According to GGA-PBEsol, rhombohedral ZrCoSi2 (space group R-3m, no. 166) has an elastic constant C13 of 100.4 GPa, an elastic constant C33 of 253.9 GPa, an elastic constant C44 of 104.2 GPa, a Drude plasma energy (mean over directions) of 4.489 eV, a Drude plasma energy (in the basal plane) of 4.919 eV and a Drude plasma energy (along c) of 3.471 eV. According to GGA-PBEsol, tetragonal NbRhPtZn (space group I-4m2, no. 119) has an elastic constant C13 of 185.8 GPa, an elastic constant C33 of 368.9 GPa, an elastic constant C44 of 90.91 GPa, a Drude plasma energy (mean over directions) of 3.301 eV, a Drude plasma energy (in the basal plane) of 2.861 eV and a Drude plasma energy (along c) of 4.039 eV. According to GGA-PBEsol, rhombohedral SrCu2Al (space group R-3m, no. 166) has an elastic constant C13 of 17.42 GPa, an elastic constant C33 of 88.94 GPa, an elastic constant C44 of 13.92 GPa, a Poisson's ratio (Hill average) of 0.281, a longitudinal speed of sound in a polycrystal of 4.494 km/s and a transverse speed of sound in a polycrystal of 2.478 km/s. According to GGA-PBEsol, HfGeS2 (space group R-3m) has an elastic constant C13 of 21.44 GPa, an elastic constant C33 of 176.1 GPa, an elastic constant C44 of 8.12 GPa, a Drude plasma energy (mean over directions) of 5.135 eV, a Drude plasma energy (in the basal plane) of 5.563 eV and a Drude plasma energy (along c) of 4.150 eV. According to GGA-PBEsol, rhombohedral MgCd3Zn3Te7 (space group R3m, no. 160) has an elastic constant C13 of 28.57 GPa, an elastic constant C33 of 77.77 GPa, an elastic constant C44 of 14.08 GPa, a Poisson's ratio (Hill average) of 0.330, a longitudinal speed of sound in a polycrystal of 3.447 km/s and a transverse speed of sound in a polycrystal of 1.736 km/s. According to GGA-PBEsol, trigonal Ca2SeH2 (space group P-3m1, no. 164) has an elastic constant C13 of 30.43 GPa, an elastic constant C33 of 95.30 GPa, an elastic constant C44 of 37.31 GPa, a Poisson's ratio (Hill average) of 0.222, a longitudinal speed of sound in a polycrystal of 5.529 km/s and a transverse speed of sound in a polycrystal of 3.306 km/s. According to HISS, rhombohedral BaGa2PbO6 (space group R-3, no. 148) has an elastic constant C13 of 44.68 GPa, an elastic constant C33 of 167.6 GPa, an elastic constant C44 of 25.35 GPa, a Poisson's ratio (Hill average) of 0.314, a longitudinal speed of sound in a polycrystal of 5.254 km/s and a transverse speed of sound in a polycrystal of 2.736 km/s. According to r²SCAN, trigonal Sc2O2S (space group P-3m1, no. 164) has an elastic constant C13 of 98.02 GPa, an elastic constant C33 of 251.9 GPa, an elastic constant C44 of 96.29 GPa, a Poisson's ratio (Hill average) of 0.273, a longitudinal speed of sound in a polycrystal of 8.257 km/s and a transverse speed of sound in a polycrystal of 4.612 km/s. According to GGA-PBEsol, Ag2SI4 (space group I4/m) has an elastic constant C13 of 9.50 GPa, an elastic constant C33 of 33.44 GPa, an elastic constant C44 of 6.26 GPa, a Poisson's ratio (Hill average) of 0.245, a longitudinal speed of sound in a polycrystal of 2.065 km/s and a transverse speed of sound in a polycrystal of 1.200 km/s. At the GGA-PBEsol level, tetragonal Y3Fe2Cd (space group P4/mmm, no. 123) shows an elastic constant C13 of 52.07 GPa, an elastic constant C33 of 92.26 GPa, an elastic constant C44 of 27.22 GPa, a largest spin moment on one atom of 1.775 μB, a Poisson's ratio (Hill average) of 0.324 and a longitudinal speed of sound in a polycrystal of 3.899 km/s. At the BLYP+D3(BJ) level, CaBi2O6 (space group P-31m) (remark: doubtful: it relaxed to a cell whose proportions differ from the given one's by over 8%) shows an elastic constant C13 of 53.93 GPa, an elastic constant C33 of 79.53 GPa, an elastic constant C44 of 41.32 GPa, a Poisson's ratio (Hill average) of 0.299, a longitudinal speed of sound in a polycrystal of 4.449 km/s and a transverse speed of sound in a polycrystal of 2.382 km/s. At the GGA-PBEsol level, rhombohedral ZnLaPtAu (space group R3m, no. 160) shows an elastic constant C13 of 75.18 GPa, an elastic constant C33 of 122.4 GPa, an elastic constant C44 of 33.75 GPa, a Drude plasma energy (mean over directions) of 4.960 eV, a Drude plasma energy (in the basal plane) of 5.462 eV and a Drude plasma energy (along c) of 3.760 eV. At the HSE level, tetragonal HfIn2Al (space group I-4m2, no. 119) shows an elastic constant C13 of 48.91 GPa, an elastic constant C33 of 169.8 GPa, an elastic constant C44 of 59.27 GPa, a Poisson's ratio (Hill average) of 0.236, a longitudinal speed of sound in a polycrystal of 4.460 km/s and a transverse speed of sound in a polycrystal of 2.620 km/s. At the r²SCAN level, rhombohedral AuCoS2 (space group R-3m, no. 166) shows an elastic constant C13 of 72.25 GPa, an elastic constant C33 of 366.2 GPa, an elastic constant C44 of 25.77 GPa, a Poisson's ratio (Hill average) of 0.317, a longitudinal speed of sound in a polycrystal of 4.796 km/s and a transverse speed of sound in a polycrystal of 2.481 km/s. According to DFT-LDA, hexagonal RbCsSc2Se4 (space group P-6m2, no. 187) has an elastic constant C13 of 29.19 GPa, an elastic constant C33 of 97.03 GPa, an elastic constant C44 of 31.19 GPa, a Poisson's ratio (Hill average) of 0.251, a longitudinal speed of sound in a polycrystal of 4.209 km/s and a transverse speed of sound in a polycrystal of 2.427 km/s. According to r²SCAN, IrCu (space group P4/nmm) has an elastic constant C13 of 193.6 GPa, an elastic constant C33 of 251.0 GPa, an elastic constant C44 of 144.7 GPa, a Poisson's ratio (Hill average) of 0.297, a longitudinal speed of sound in a polycrystal of 4.859 km/s and a transverse speed of sound in a polycrystal of 2.610 km/s. According to GGA-PBEsol, tetragonal HfZr2Au (space group P4/mmm, no. 123) has an elastic constant C13 of 110.1 GPa, an elastic constant C33 of 157.7 GPa, an elastic constant C44 of 78.98 GPa, a Poisson's ratio (Hill average) of 0.322, a longitudinal speed of sound in a polycrystal of 4.129 km/s and a transverse speed of sound in a polycrystal of 2.116 km/s. According to HSE, tetragonal Ga2TeSe (space group P4mm, no. 99) has an elastic constant C13 of 16.68 GPa, an elastic constant C33 of 63.04 GPa, an elastic constant C44 of 12.22 GPa, a Poisson's ratio (Hill average) of 0.277, a longitudinal speed of sound in a polycrystal of 3.657 km/s and a transverse speed of sound in a polycrystal of 2.031 km/s. At the GGA-PBEsol level, trigonal LiAlTe2 (space group P-3m1, no. 164) shows an elastic constant C13 of 18.53 GPa, an elastic constant C33 of 57.67 GPa, an elastic constant C44 of 18.13 GPa, a Poisson's ratio (Hill average) of 0.261, a longitudinal speed of sound in a polycrystal of 3.753 km/s and a transverse speed of sound in a polycrystal of 2.136 km/s. According to DFT-LDA, Sc2Se2Te (space group R-3m) has an elastic constant C13 of 14.35 GPa, an elastic constant C33 of 45.23 GPa, an elastic constant C44 of 9.47 GPa and a Poisson's ratio (Hill average) of 0.269. At the GGA-PBEsol level, tetragonal SrCaSe6 (space group P-4, no. 81) shows an elastic constant C13 of 19.56 GPa, an elastic constant C33 of 80.45 GPa, an elastic constant C44 of 23.18 GPa, a Poisson's ratio (Hill average) of 0.251, a longitudinal speed of sound in a polycrystal of 3.847 km/s and a transverse speed of sound in a polycrystal of 2.219 km/s. At the GGA-PBEsol level, Ba3SrTa2S9 (space group P-3m1) shows an elastic constant C13 of 32.74 GPa, an elastic constant C33 of 61.52 GPa, an elastic constant C44 of 18.88 GPa, a Poisson's ratio (Hill average) of 0.301, a longitudinal speed of sound in a polycrystal of 4.031 km/s and a transverse speed of sound in a polycrystal of 2.151 km/s. At the DFT-LDA level, trigonal Cs2KAt3 (space group P-3m1, no. 164) shows an elastic constant C13 of 11.66 GPa, an elastic constant C33 of 17.20 GPa, an elastic constant C44 of 11.39 GPa, a Poisson's ratio (Hill average) of 0.309, a longitudinal speed of sound in a polycrystal of 2.038 km/s and a transverse speed of sound in a polycrystal of 1.070 km/s. At the GGA-PBEsol level, tetragonal KCuC2 (space group P4/mmm, no. 123) shows an elastic constant C13 of 0.58 GPa, an elastic constant C33 of 357.8 GPa, an elastic constant C44 of 2.26 GPa and a Poisson's ratio (Hill average) of 0.284.